Calculated properties

HSE06 hybrid DFT gives the Vac_Hf–Si_Hf center in zircon-type hafnium silicate (charge 0, spin 1, about C1 symmetry, nucleus: O with 1 Si at 1.70 Å and 1 Hf at 2.38 Å, 3.08 Å from the atom with the most spin) a net p spin on the atom (in its PAW sphere) of 0.697 electrons.